Calculated properties

LDA predicts that InGaAlAs3 (space group Pmm2) has an energy relative to the Cm order with 71% unlike pairs of -0.348 meV/atom.

LDA gives InGaAlN3 (space group Cm) (Cm order with 57% unlike pairs) (remark: doubtful: it includes the strain energy of another functional's geometry) an energy relative to the Cm order with 71% unlike pairs of 1.717 meV/atom.